Computed values

DFT-r2SCAN run on C at the asymmetric 82° grain boundary (-1 3 -2)/(-1 0 1) in C54 TiSi2, lowest arrangement found, 4.97 solute atoms per nm², with a the shortest axis and c the longest finished: shortest C-Si distance = 1.84 Å, mean Bader charge of the C solute atoms = -2.56 e, mean Voronoi volume of the C solute atoms = 9.4 Å³